Computed values

Zr₂S₂SeTe (Pm, No. 6), 2D slab, thickness of 2 layers by PBE+D3(BJ) => cleavage energy 0.4 J m-2
InPN₂ (P3m1, No. 156), 2D slab, 1-layer by PBE+D3(BJ) => cleavage energy 0.4 J m-2
GeBi₂Te₄ (R-3m, No. 166), 2D slab, thickness of 2 layers by DFT-LDA => cleavage energy 0.3 J m-2
BiSbSeTe₂ (C2/m, No. 12), 2D slab, thickness of 2 layers by MACE-MPA-0+D3(BJ) (machine-learned potential) => cleavage energy 0.4 J m-2
beta-ZrNCl, 2D slab, 1-layer by r²SCAN+rVV10 => cleavage energy 0.2 J m-2
W₂S₃Se (Cm, No. 8), 2D slab, 1-layer by MACE-MPA-0+D3(BJ) (machine-learned potential) => cleavage energy 0.5 J m-2
SnGeSe₂ (Pmc2₁, No. 26), 2D slab, thickness of 2 layers by DFT-LDA => cleavage energy 0.5 J m-2
GeCr₂SiTe₆ (R3, No. 146), 2D slab, thickness of 3 layers by MACE-MPA-0+D3(BJ) (machine-learned potential) => cleavage energy 0.5 J m-2
1T-SnSe2 (P-3m1), sheet, 4 layers by MACE-MPA-0+D3(BJ) (machine-learned potential) => cleavage energy 0.4 J m-2
HfSnS4 (C2/m), sheet, 2 layers by PBE+D3(BJ) => cleavage energy 0.4 J m-2
Ge2SeTe (P21/m), sheet, 2 layers by rev-vdW-DF2 (remark: doubtful: the cells may differ in a second way, such as a distortion that only some of them made, so their differences needn't come from the stated change) => cleavage energy 0.5 J m-2
Sn₄S₅Se₃ (Cm, No. 8), 2D slab, thickness of 2 layers by PBE+D3(BJ) => cleavage energy 0.3 J m-2